DFT results

In4Ga3N2As5 [R3m] by DFT (PBEsol) → formation enthalpy -0.01 eV per atom